Computed values

r2SCAN+SOC gives HfZrCS in P-6m2 a near-Fermi-level density of states (DOS, window half-width ≈ 0.4 eV) of 0.209 states/eV per atom.